Simulation summary

crystal & symmetry & case & theory & remark & result & lab value \\
\hline
Ga5P3As2 & C2 & -1% biaxial strain in the (010) plane & DFT-PBEsol & doubtful & average electron effective mass 0.30 m₀ & - \\
α-B & - & +1.6% biaxial strain in the (11-20) plane & DFT-HSE06 & - & average electron effective mass 0.63 m₀ & unstrained B (β-rhombohedral, R-3m): electron mass = 4.5 m_e \\
Pt$_{4}$Ag$_{2}$InGa & P4/mmm & +1% biaxial strain in the (001) plane & DFT-r2SCAN & - & lattice constant a 2.974 Å; unit cell dimension c 29.39 Å; mass density 15.08 g/cm³; mean nearest-neighbour distance 2.748 Å; shortest center-to-vertex distance in the Ag coordination polyhedron 2.871 Å; longest center-to-vertex distance in the Ag coordination polyhedron 2.974 Å & - \\
Fe$_{2}$C & I4/mcm & - & DFT-PBEsol & - & mass density 8.018 g/cm³; mean nearest-neighbour distance 2.085 Å; lattice constant a 4.775 Å; unit cell dimension c 4.494 Å; mean bond length between the Fe site and its 4 nearest neighbours 2.085 Å & Fe2C (phase not stated): density = 7.185 g/cm³ (X-ray) \\